1. Cmce P(010) on P4/ncc Sr3SiO5(101): r2SCAN+rVV10 work of separation W_sep 0.72 J/m^2, minimum interfacial distance 1.62 Å, potential step due to the interface dipole 1.62 eV
2. hexagonal NiAs(10-10) on monoclinic Y2SiO5(11-1): r2SCAN+rVV10 (remark: this method failed a lab check: work of separation) work of separation W_sep 0.70 J/m^2
3. cubic VH2(111) on hexagonal ZnS(0001)A: r2SCAN+rVV10 (remark: this method failed a lab check: work of separation) work of separation W_sep 0.93 J/m^2
4. tetragonal InGaSb2(100) [zincblende (110)] on zinc-blende ZnTe(110): r2SCAN+rVV10 ideal work of separation 1.00 J/m^2, minimum distance across the interface 2.60 Å, interface dipole barrier -0.12 eV
5. P42/nmc HfO2(101) on P-4m2 HgCdTe2(100) [zincblende (110)]: r2SCAN+rVV10 work of separation W_sep 0.47 J/m^2, minimum interfacial distance 2.31 Å, potential step due to the interface dipole -0.24 eV
6. P42/mnm MgF2(100) on Pm-3m SrZrO3(100): r2SCAN+rVV10 work of separation W_sep 0.99 J/m^2, minimum interfacial distance 2.12 Å, potential step due to the interface dipole 1.92 eV
7. hexagonal MoSe2(0001) on monoclinic Gd3BiO3(001): r2SCAN+rVV10 work of separation W_sep 0.71 J/m^2, minimum interfacial distance 2.95 Å, potential step due to the interface dipole 2.18 eV
8. bcc V(100) on rock-salt HoS(100): r2SCAN+rVV10 work of separation W_sep 1.95 J/m^2, minimum interfacial distance 2.36 Å, contact potential difference (CPD) 1.42 eV